CrB-type TaB, applied [100]–[010] shear of +3% | MACE-MPA-0 (machine-learned potential) (remark: without LO-TO splitting) | highest zone-center phonon frequency: 584 cm⁻¹